When interstitial Li in Ga7AlAs8 [F-43m] (an ordered alloy) is calculated with DD-RSH-CAM, the nearest-neighbor Li-As distance (charge state +1) is 2.48 Å.